Relaxed structures from a DFT study of the gas-phase protolysis Cu(P(CH3)3)Cp + HCOOH → Cu(P(CH3)3)(HCOO) + CpH

They can include metastable forms and fragments. Learned potentials proposed many of the starting structures.

The products' complex (9 C, 1 Cu, 16 H, 2 O and 1 P atoms, singlet), relaxed in ωB97X-D3(BJ):
29
pbc="F F F"
Cu -0.665 -0.621 0.108
C 0.74 2.269 -0.978
H 1.397 2.784 -1.695
H 1.12 2.426 0.042
H -0.282 2.668 -1.045
P 0.655 0.488 -1.324
C 2.416 0.004 -1.355
H 2.998 0.622 -2.056
H 2.844 0.109 -0.347
H 2.504 -1.052 -1.655
C 0.186 0.405 -3.076
H -0.845 0.773 -3.16
H 0.225 -0.64 -3.419
H 0.86 1.015 -3.696
C 0.559 -1.78 1.383
H 1.236 -2.339 0.734
C -0.764 -2.084 1.644
H -1.325 -2.919 1.22
C -1.232 -1.292 2.842
H -1.485 -1.967 3.681
C -0.033 -0.442 3.172
H -0.018 0.303 3.971
C 0.991 -0.737 2.346
H 1.984 -0.281 2.357
O -2.311 1.427 -1.392
C -2.979 0.764 -0.597
H -4.072 0.974 -0.501
O -2.568 -0.178 0.173
H -2.137 -0.699 2.623

The reactants' complex (9 C, 1 Cu, 16 H, 2 O and 1 P atoms, singlet), relaxed in ωB97X-D3(BJ):
29
pbc="F F F"
Cu -0.471 0.297 0.726
C 1.761 0.973 -1.741
H 1.882 1.209 -2.81
H 2.363 0.089 -1.491
H 2.109 1.825 -1.138
P 0.023 0.627 -1.341
C -0.431 -0.667 -2.535
H -0.209 -0.35 -3.565
H 0.138 -1.577 -2.301
H -1.505 -0.884 -2.444
C -0.836 2.093 -2.003
H -0.554 2.976 -1.412
H -1.922 1.952 -1.906
H -0.584 2.265 -3.061
C -0.356 1.215 2.762
H 0.278 2.064 3.019
C 0.018 -0.158 2.836
H 0.972 -0.543 3.198
C -1.113 -0.943 2.442
H -1.174 -2.032 2.451
C -2.178 -0.049 2.128
H -3.182 -0.336 1.816
C -1.71 1.28 2.328
H -2.293 2.191 2.188
O 2.02 -2.257 -0.886
C 2.051 -2.919 0.121
H 2.65 -3.846 0.232
O 1.39 -2.66 1.244
H 0.863 -1.835 1.143
